C3N2H4I (space group C2/m), ultrathin sheet, 1 layer by r²SCAN+D4 -> cleavage energy 0.24 J/m2
Hf3TiSe8 (space group P2/m), sheet, 2 layers by HSE06+D3 -> cleavage energy 0.27 J/m2